Calculated properties

We ran DFT-r2SCAN on neutral phosphorus on the arsenic site (P(As)) (site 3 of 5) in In2Al5P2As5 (Cm, monoclinic) (42-atom host supercell) and found that its average outward displacement of the defect's nearest neighbors is -0.060 Å and its largest displacement magnitude among host-lattice atoms is 0.064 Å.

In the lab, undoped As2Te3 (amorphous) shows an optical gap of 0.83 eV (298 K, from (αħω)^1/2 extrapolation). We ran HSE06+D3(BJ) on tantalum substituting for arsenic (Ta(As)) in beta-As2Te3 (R-3m, rhombohedral) (1/14 substitution) and found that its calculated widest band gap in the vicinity of the Fermi level is 0.363 eV, its calculated E_LUMO − E_HOMO is 0.000 eV, its total spin magnetic moment of the cell is 2 Bohr magnetons and its maximum local spin moment is 0.931 Bohr magnetons.

We ran r2SCAN+D3(BJ) on Hf3ZrS4Te4 (Pm) and found that its formation energy from the elements is -1.4 eV atom⁻¹.

In experiments on AlAs (F-43m), the ionisation energy is 6 eV. When the (110) surface of zinc-blende AlAs (F-43m) (6.0 Å film) is calculated with SCAN, the ionization energy is 5.6 eV.

We ran HSE06@PBE on the (110) Zn2CdS3 surface (Cmc21, orthorhombic) (17.5-Å-thick slab) and found that its calculated min. direct gap is 3.053 eV.

We ran DFT-HSE06 on the (010) Na2TlAs surface (P21/m, monoclinic) (6.8-Å-thick slab) and found that its E_vac − E_CBM is 2.7 eV.

We ran HISS on the neutral sulfur vacancy (V(S)) (site 5 of 8) in Hf2ZrNbS8 (Pm, monoclinic) (24-atom host supercell) and found that its density of states within about 0.4 eV of the Fermi energy is 0.302 states/eV per atom.

When a (100) slab of IrCuZnGa (~10 Å thick, outermost Cu replaced by Au) is calculated with DFT-r2SCAN (remark: doubtful), the density of states within about 0.2 eV of the Fermi energy is 0.371 states/eV per atom.